First-principles data

AlCa2In3O8 [Pm]; GGA-PBEsol; average electronic part of the relative permittivity: 4.034; long-wavelength refractive index n∞ averaged over polarisation directions: 2.009